Simulation summary

At the r2SCAN+rVV10 level, a free-standing (011) film of 8 cation layers cut from polar orthorhombic (Pca21) Hf0.5Zr0.5O2 (polar axis c, Hf and Zr in alternate planes, with 1 × (O replaced by 2 F) on each face per 37 Å² cell, faces named by its polarization as cut) (remark: not checked against measurements; the film left that phase as it relaxed, and what it became depends on the search) shows an eff. coordination no., cation layer 1 from the positive-polarization side of 5.7, an eff. coordination no., cation layer 2 from the positive-polarization side of 6.9, an eff. coordination no., cation layer 3 from the positive-polarization side of 6.3, an eff. coordination no., cation layer 4 from the positive-polarization side of 6.4, an eff. coordination no., cation layer 5 from the positive-polarization side of 6.0 and an eff. coordination no., cation layer 6 from the positive-polarization side of 6.2.
At the r2SCAN level, the point defect Mn_Ti in C54-TiSi2 (remark: not checked against measurements) shows a trace of the relaxation volume tensor of -5.7 Å3, a local magnetic moment on the solute atom of 2.3 μ_B, a change in total magnetic moment due to the defect of 1.3 μ_B, a biaxial strain coefficient of the formation energy, (001) plane, tensile strain positive of 88 meV/% and a strain coefficient of the formation energy for uniaxial stress along [100], tension positive of 50 meV/%.
At the PBE0-D3(BJ)/SMD//B3LYP-D4 with no outer waters and a literature proton hydration energy level, the aqueous half-reaction [Cu(C7H5O2)(H2O)5]⁺ + e⁻ ⇌ [Cu(C7H5O2)(H2O)2] + 3 H2O (ligand, in any protonation state: benzoate) (remark: the same calculation in ωB97M-V/SMD missed its lab check; the method's mean absolute error on like measurements is 0.38 V) shows an E⁰ vs. standard hydrogen electrode of 0.39 V.
At the ωB97M-V/C-PCM//B3LYP-D4 level, the aqueous cleavage of the Si-O bond of Si-OH at a corner of the cube Si8O12, whose other corners bear H (a cluster model of SiO2) by HF with H3O⁺ (associative route in 1 M pre-associated etchant with 3 extra explicit solvent waters) (remark: this method missed its lab check; in ωB97M-V/SMD it lies below a neighboring minimum, so is no barrier from that side) shows a ΔG‡(TS2, H transfer) measured from the separated reactants at 25 °C of 49.4 kJ/mol.
According to r2SCAN+rVV10 on r2SCAN geometries, zinc interstitial in amorphous Al3O3N (charge state +2, E_F at midgap, averaged over the lowest-energy site of each cell) (remark: not checked against measurements; a learned potential made the glass; the glass settled further in some cells) has an insertion energy relative to bulk Zn of 1.18 eV and a solution energy relative to an isolated Zn atom of -0.51 eV.
According to HSE06-D3//r2SCAN+rVV10, H2O on fluorinated wurtzite ZnO(10-10) with 11.9 F/nm² (molecularly adsorbed at 0.75 per nm²) (remark: not checked against measurements; the surface is metastable, as it has a lower form) has an E_ad (negative values indicate attraction to the surface) of -0.73 eV.
At the ωB97M-V/C-PCM//B3LYP-D4 level, the aqueous cleavage of the Si-Ge bond of SiH(SiH3)2-GeH3 (a cluster model of SiGe) by OH⁻ (3 further explicit waters, etchant at 1 mol/L, associative path) (remark: this method missed its lab check) shows a ΔG_PC relative to isolated reactants (T = 25 °C) of -44.8 kJ/mol.
At the HSE06 level, the point defect V_Ti in anatase TiO2 (ground-state configuration in each charge state) (remark: not checked against measurements) shows an algebraically smallest eigenvalue of P_ij, the elastic dipole tensor, in the -4 charge state with E_F at the valence-band edge (positive if the crystal expands) of -1.9 eV, a median eigenvalue of P_ij for q = -4 and E_F = E_v (positive = lattice expansion) of 18.4 eV and a highest elastic dipole principal value for the defect with charge -4, Fermi level at the top of the valence band (expansion positive) of 18.4 eV.
At the HSE06 on r2SCAN+rVV10 geometries level, an antiparallel-stacked ZrSe2 bilayer in the AbC AcB configuration (biaxial strain of +4%, stacking sequence read from the bottom up, capital letters denote anions) (remark: not checked against measurements) shows a computed electronic band gap of 1.61 eV.
At the rev-vdW-DF2//r2SCAN+rVV10 level, pivalic acid adsorbed on clean copper (111) surface (lateral cell area: 0.88 nm²) (remark: this method missed its lab check on desorption) shows a molecular adsorption energy (negative if bound) of -0.59 eV.
According to PBEsol, anatase TiO2 with 2 Y for Ti and 1 Mo for Ti in 8 formula units (lowest arrangement found, stress-free, space group P1, the ideal anatase cell's axes a ≤ b) (remark: not checked against measurements; the anatase cell is partly reconstructed; the cell is polar, so this may be a frozen ferroelectric's response; includes local shifts around the defects) has a P_ion (formal charges) of 12.5 μC/cm².
At the harmonic transition-state theory on RPBE//rev-vdW-DF2 level, the reaction Mo(PhEt)2* → Mo(PhEt)* + PhEt* on Mo(110) precovered with 9.1 H per nm² (1.75 nm² cell, PhEt: ethylbenzene) (remark: the path may rise further; only an estimate, as no saddle converged; may be too fast, as any rise to the separated fragments isn't counted; the reactant is unbound in this method, so this means little) shows a log₁₀ of the forward rate constant k_f (s⁻¹) at 200 °C of 0.1, a log₁₀ of the forward rate constant k_f (s⁻¹) at 300 °C of 2.2 and a log₁₀ of the forward rate constant k_f (s⁻¹) at 400 °C of 3.8.
According to r2SCAN, an O atom (bonded to 3 In; 2.74 Å from the defect) at an O vacancy holding one H (charge +1; as H on metal; the missing O was bonded to 3 In; nearest metals In at 1.8 Å, In at 2.1 Å, In at 3.5 Å, In at 3.6 Å and In at 3.6 Å) in indium zinc oxide (amorphous, 2 In per 1 Zn) (remark: not checked against measurements; a learned potential made the glass; includes a lasting rearrangement of the glass; without the cell's charged background, about 0.2 eV higher per unit of positive charge; with the core hole its sign may differ) has an O 1s binding energy shift in the initial-state approximation, relative to the O mean in the pristine film of 0.10 eV and an initial-state contribution to the O 1s binding energy shift, referenced to the same atom with no defect present of 0.30 eV.
At the HSE06 level, O on C's site next to a vacancy of C in C (Fd-3m) (charge -1, spin 3/2, about Cs symmetry, nucleus: C with 4 C at 1.53 to 1.55 Å, 2.34 Å from the atom with the most spin, mean of 2 alike) (remark: the ground state is unsure) shows an A_iso(¹³C) of 14.0 MHz, an anisotropic ¹³C HFC A_aniso (A∥ = A_iso + 2A_aniso) of 1.43 MHz, a spin density integrated over the atom's Voronoi cell of 0.036 electrons, a net s-electron spin within the atom's projector augmented-wave sphere of 0.006 electrons and a p contribution to the site's PAW-sphere spin magnetisation of 0.019 electrons.
At the transition-state theory on HSE06-D3(BJ)//r2SCAN+rVV10 level, the reaction APTES → C9H22NO3Si* + H* (by N-H scission; APTES = (3-aminopropyl)triethoxysilane) on amorphous HfO2 with 6.7 OH/nm² (1.19 nm² slab cell, gas phase at 10 Pa) (remark: r2SCAN+rVV10 missed its lab check on sticking probabilities; a by-product's leaving isn't counted; a higher saddle may lie on the way; an unconfirmed saddle; one patch of a glass that a learned potential made; the product can fall back, so it assumes a further step that takes 1 s; with estimated vibrations) shows a log₁₀ of the net reaction rate per surface site (s⁻¹) at 150 °C, side reactions ignored of -11.1, a log₁₀ of the net reaction rate per surface site (s⁻¹) at 250 °C, side reactions ignored of -9.0, a log₁₀ of the net reaction rate per surface site (s⁻¹) at 350 °C, side reactions ignored of -7.9 and a log₁₀ of the net reaction rate per surface site (s⁻¹) at 450 °C, side reactions ignored of -8.9.
According to r2SCAN, an In atom (bonded to 5 O; 3.97 Å from the defect) at interstitial H (charge -1; as a hydroxyl; nearest metals Ga at 2.4 Å, Ga at 2.4 Å, Zn at 2.6 Å, Zn at 3.1 Å and Zn at 3.1 Å) in non-crystalline InGaZnO4 (remark: such values missed their lab check, which had only other elements; a learned potential made the glass; metals trap two of the electrons, and in HSE06 such forms are almost never as stable as charge +1; includes a lasting rearrangement of the glass) has a ¹¹⁵In quadrupole coupling C_Q (eQV_zz/h) of 162 MHz and an EFG asymmetry parameter η of 0.09.